At the LAK on r2SCAN geometries level, an O atom (bonded to 2 Ga and 2 Zn; 3.45 Å from the defect) at interstitial H (charge -1; as a hydroxyl; nearest metals Ga at 2.6 Å, Ga at 2.6 Å, Zn at 3.1 Å, Zn at 3.1 Å and Zn at 3.2 Å) in amorphous InGaZnO4 (cooled at 3 K/ps) (remark: such values missed their lab check; a learned potential made the glass; metals trap two of the electrons, and in HSE06 such forms are almost never as stable as charge +1; includes a lasting rearrangement of the glass) shows a ¹⁷O quadrupole coupling constant (C_Q) of 2.71 MHz.

At the HSE06 on r2SCAN geometries level, an O atom (bonded to 3 In and 1 Zn; 2.94 Å from the defect) at an O vacancy (charge 0; the missing O was bonded to 3 In and 1 Zn; nearest metals Zn at 1.9 Å, In at 2.1 Å, In at 2.2 Å, In at 2.7 Å and Zn at 3.3 Å) in amorphous In-Zn oxide (In:Zn = 1:1) (remark: such values missed their lab check; a learned potential made the glass; the structure isn't a minimum in HSE06; it may ionize in a larger cell) shows a ¹⁷O quadrupole coupling constant (C_Q) of -2.63 MHz.

According to HSE06 on r2SCAN geometries, an O atom (bonded to 3 In and 1 Zn at 1.96 to 2.31 Å) in amorphous multicomponent oxide with In, Ga and Zn cations in a mole ratio of 2:1:1 (pristine structure from quench run 6) (remark: such values missed their lab check; a learned potential made the glass) has a ¹⁷O quadrupole coupling constant (C_Q) of 0.89 MHz.

At the LAK on r2SCAN geometries level, an O atom (bonded to 3 In and 1 Zn; 3.67 Å from the defect) at interstitial H (charge -1; as a hydroxyl; nearest metals Zn at 2.4 Å, In at 2.6 Å, Zn at 2.6 Å, In at 2.7 Å and Zn at 2.9 Å) in amorphous multicomponent oxide with In, Ga and Zn cations in a mole ratio of 5:1:3 (remark: such values missed their lab check; a learned potential made the glass; it may ionize in a larger cell; metals trap two of the electrons, and in HSE06 such forms are almost never as stable as charge +1; includes a lasting rearrangement of the glass) shows a ¹⁷O quadrupole coupling constant (C_Q) of -2.23 MHz.

According to DFT (r2SCAN), an O atom (bonded to 1 In and 2 Ga; 3.28 Å from the defect) at interstitial H (charge -1; as H on metal; nearest metals Ga at 1.6 Å, Zn at 2.1 Å, Zn at 3.0 Å, In at 3.2 Å and Zn at 3.3 Å) in amorphous In-Ga-Zn oxide (In:Ga:Zn = 1:1:2) (remark: such values missed their lab check; a learned potential made the glass; usually not the lowest form at this charge; includes a lasting rearrangement of the glass) has a ¹⁷O quadrupole coupling constant (C_Q) of 5.15 MHz and a quadrupolar asymmetry parameter η_Q of 0.15.

According to DFT (r2SCAN), an O atom (bonded to 1 In, 1 Ga and 1 Zn; 2.82 Å from the defect) at an O vacancy holding one H (charge -1; as H on metal; the missing O was bonded to 1 In, 1 Ga and 1 Zn; nearest metals Ga at 2.1 Å, Zn at 2.3 Å, Zn at 3.1 Å, In at 3.4 Å and Zn at 3.5 Å) in amorphous multicomponent oxide with In, Ga and Zn cations in a mole ratio of 1:3:6 (remark: such values missed their lab check; a learned potential made the glass; it may ionize in a larger cell; metals trap two of the electrons, and in HSE06 such forms are almost never as stable as charge +1) has a ¹⁷O quadrupole coupling constant (C_Q) of 4.27 MHz and a quadrupolar asymmetry parameter η_Q of 0.82.

At the LAK on r2SCAN geometries level, an O atom (bonded to 2 Ga and 1 Zn; 3.32 Å from the defect) (the lower in coupling of 2 such) at an O vacancy holding one H (charge -1; as H on metal; the missing O was bonded to 3 Ga; nearest metals Ga at 1.3 Å, Ga at 2.0 Å, Ga at 2.4 Å, Ga at 3.0 Å and Ga at 3.5 Å) in Ga-Zn-O in the amorphous phase (Ga:Zn at. ratio 5:1) (remark: such values missed their lab check; a learned potential made the glass; metals trap two of the electrons, and in HSE06 such forms are almost never as stable as charge +1) shows a ¹⁷O quadrupole coupling constant (C_Q) of 4.21 MHz.

According to LAK on r2SCAN geometries, an O atom (bonded to 1 Ga and 3 Zn; 3.34 Å from the defect) at interstitial H (charge -1; as a hydroxyl; nearest metals Ga at 2.4 Å, Zn at 2.5 Å, Zn at 2.6 Å, Ga at 2.8 Å and Ga at 3.0 Å) in amorphous multicomponent oxide with In, Ga and Zn cations in a mole ratio of 1:1:4 (remark: such values missed their lab check; a learned potential made the glass; it may ionize in a larger cell; metals trap two of the electrons, and in HSE06 such forms are almost never as stable as charge +1) has a ¹⁷O quadrupole coupling constant (C_Q) of -3.82 MHz.

At the HSE06 on r2SCAN geometries level, an O atom (bonded to 1 In and 2 Ga; to 2 In and 1 Ga without the defect; 2.98 Å from the defect) at an O vacancy holding one H (charge +1; as H on metal; the missing O was bonded to 1 In and 2 Ga; nearest metals Ga at 1.8 Å, Ga at 2.2 Å, In at 2.5 Å, Ga at 2.8 Å and In at 3.6 Å) in amorphous In-Ga oxide (In:Ga = 1:1) (remark: such values missed their lab check; a learned potential made the glass) shows a ¹⁷O quadrupole coupling constant (C_Q) of 4.64 MHz.

At the DFT (r2SCAN) level, an O atom (bonded to 4 In; 3.74 Å from the defect) at an O vacancy (charge +2; the missing O was bonded to 4 In; nearest metals In at 2.0 Å, In at 2.4 Å, In at 2.5 Å, In at 2.7 Å and In at 3.2 Å) in In2O3 (amorphous) (remark: such values missed their lab check; a learned potential made the glass; includes a lasting rearrangement of the glass) shows a ¹⁷O quadrupole coupling constant (C_Q) of 5.23 MHz and a quadrupolar asymmetry parameter η_Q of 0.12.

At the DFT (r2SCAN) level, an O atom (bonded to 2 In and 1 Ga at 1.83 to 2.19 Å) in amorphous multicomponent oxide with In, Ga and Zn cations in a mole ratio of 5:1:6 (pristine structure from quench run 2) (remark: such values missed their lab check; a learned potential made the glass) shows a ¹⁷O quadrupole coupling constant (C_Q) of 4.65 MHz and a quadrupolar asymmetry parameter η_Q of 0.68.

At the LAK on r2SCAN geometries level, an O atom (bonded to 2 In and 1 Zn; 3.84 Å from the defect) at interstitial H (charge -1; as H on metal; nearest metals Zn at 1.8 Å, In at 1.8 Å, Ga at 2.3 Å, Zn at 2.6 Å and In at 3.5 Å) in amorphous multicomponent oxide with In, Ga and Zn cations in a mole ratio of 3:1:2 (remark: such values missed their lab check; a learned potential made the glass; usually not the lowest form at this charge) shows a ¹⁷O quadrupole coupling constant (C_Q) of 4.60 MHz.

According to HSE06 on r2SCAN geometries, an O atom (bonded to 1 In and 2 Ga; 2.65 Å from the defect) at an O vacancy holding one H (charge -1; as H on metal; the missing O was bonded to 1 In and 3 Ga; nearest metals Ga at 1.5 Å, Ga at 2.1 Å, Ga at 2.1 Å, In at 2.3 Å and In at 3.5 Å) in In-Ga-O in the amorphous phase (In:Ga at. ratio 1:5) (remark: such values missed their lab check; a learned potential made the glass; metals trap two of the electrons, and in HSE06 such forms are almost never as stable as charge +1) has a ¹⁷O quadrupole coupling constant (C_Q) of 5.87 MHz.

According to HSE06 on r2SCAN geometries, an O atom (bonded to 4 In; to 3 In without the defect; 3.28 Å from the defect) at an O vacancy (charge 0; the missing O was bonded to 3 In; nearest metals In at 1.6 Å, In at 2.0 Å, In at 2.2 Å, Ga at 3.0 Å and Zn at 3.2 Å) in amorphous In-Ga-Zn oxide (In:Ga:Zn = 4:2:3) (remark: such values missed their lab check; a learned potential made the glass) has a ¹⁷O quadrupole coupling constant (C_Q) of 2.55 MHz.

According to LAK on r2SCAN geometries, an O atom (bonded to 2 Ga and 1 Zn at 1.86 to 1.92 Å) in amorphous Ga-Zn oxide (Ga:Zn = 1:1) (defect-free, quenched sample 2) (remark: such values missed their lab check; a learned potential made the glass) has a ¹⁷O quadrupole coupling constant (C_Q) of 4.94 MHz.

According to DFT (r2SCAN), an O atom (bonded to 3 In and 1 Ga; 3.56 Å from the defect) at interstitial H (charge -1; as a hydroxyl; nearest metals In at 2.7 Å, In at 2.7 Å, In at 2.7 Å, In at 2.8 Å and In at 2.9 Å) in In-Ga-O in the amorphous phase (In:Ga at. ratio 3:1) (remark: such values missed their lab check; a learned potential made the glass; it may ionize in a larger cell; metals trap two of the electrons, and in HSE06 such forms are almost never as stable as charge +1) has a ¹⁷O quadrupole coupling constant (C_Q) of 3.02 MHz and a quadrupolar asymmetry parameter η_Q of 0.37.

At the r2SCAN with semicore states level, an O atom (bonded to 2 Ga and 1 Zn at 1.86 to 2.06 Å) in Ga-Zn-O in the amorphous phase (Ga:Zn at. ratio 2:1) (pristine structure from quench run 1) (remark: such values missed their lab check; a learned potential made the glass) shows a ¹⁷O quadrupole coupling constant (C_Q) of 5.16 MHz.

According to DFT (r2SCAN), an O atom (bonded to 3 In; 2.87 Å from the defect) at an O vacancy holding two H (charge +2; as one H on metal and a hydroxyl; the missing O was bonded to 4 In and 1 Zn; nearest metals Zn at 2.0 Å, In at 2.3 Å, In at 2.6 Å, In at 2.7 Å and In at 2.8 Å) in In-Zn-O in the amorphous phase (In:Zn at. ratio 5:1) (remark: such values missed their lab check; a learned potential made the glass) has a ¹⁷O quadrupole coupling constant (C_Q) of 5.19 MHz and a quadrupolar asymmetry parameter η_Q of 0.23.

At the LAK on r2SCAN geometries level, an O atom (bonded to 2 Ga and 1 Zn; 2.55 Å from the defect) at interstitial H (charge -1; as H on metal; nearest metals Ga at 1.6 Å, Zn at 1.8 Å, Zn at 2.8 Å, Ga at 2.9 Å and Ga at 2.9 Å) in Ga-Zn-O in the amorphous phase (Ga:Zn at. ratio 1:2) (remark: such values missed their lab check; a learned potential made the glass; usually not the lowest form at this charge) shows a ¹⁷O quadrupole coupling constant (C_Q) of -4.71 MHz.

According to LAK on r2SCAN geometries, an O atom (bonded to 3 In; 3.90 Å from the defect) at interstitial H (charge -1; as H on metal; nearest metals In at 1.9 Å, In at 1.9 Å, In at 2.4 Å, Zn at 2.7 Å and In at 3.0 Å) in amorphous multicomponent oxide with In, Ga and Zn cations in a mole ratio of 10:1:1 (remark: such values missed their lab check; a learned potential made the glass; usually not the lowest form at this charge; the sign means little, as η is near 1) has a ¹⁷O quadrupole coupling constant (C_Q) of 2.43 MHz.

According to DFT (r2SCAN), an O atom (bonded to 1 In and 3 Zn; 3.87 Å from the defect) at interstitial H (charge +1; as a hydroxyl; nearest metals Zn at 2.4 Å, Zn at 2.5 Å, Zn at 2.5 Å, Zn at 2.6 Å and Zn at 2.7 Å) in In-Zn-O in the amorphous phase (In:Zn at. ratio 1:5) (remark: such values missed their lab check; a learned potential made the glass; includes a lasting rearrangement of the glass) has a ¹⁷O quadrupole coupling constant (C_Q) of -1.61 MHz and a quadrupolar asymmetry parameter η_Q of 0.25.

According to HSE06 on r2SCAN geometries, an O atom (bonded to 3 Ga; 3.59 Å from the defect) at interstitial H (charge -1; as a hydroxyl; nearest metals Zn at 2.3 Å, Ga at 2.4 Å, Ga at 2.4 Å, In at 2.8 Å and In at 2.9 Å) in amorphous multicomponent oxide with In, Ga and Zn cations in a mole ratio of 2:2:1 (remark: such values missed their lab check; a learned potential made the glass; it may ionize in a larger cell; metals trap two of the electrons, and in HSE06 such forms are almost never as stable as charge +1) has a ¹⁷O quadrupole coupling constant (C_Q) of 5.50 MHz.

At the DFT (r2SCAN) level, an O atom (bonded to 2 In and 2 Zn at 2.01 to 2.23 Å) (the higher in coupling of 2 such) in amorphous multicomponent oxide with In, Ga and Zn cations in a mole ratio of 2:1:3 (pristine structure from quench run 2) (remark: such values missed their lab check; a learned potential made the glass) shows a ¹⁷O quadrupole coupling constant (C_Q) of 3.42 MHz and a quadrupolar asymmetry parameter η_Q of 0.30.

According to LAK on r2SCAN geometries, an O atom (bonded to 1 In and 3 Zn; 2.70 Å from the defect) at interstitial H (charge +1; as a hydroxyl; nearest metals Zn at 2.3 Å, In at 2.5 Å, Zn at 2.7 Å, Zn at 2.7 Å and Zn at 2.8 Å) in In-Zn-O in the amorphous phase (In:Zn at. ratio 1:3) (remark: such values missed their lab check; a learned potential made the glass; includes a lasting rearrangement of the glass) has a ¹⁷O quadrupole coupling constant (C_Q) of -0.89 MHz.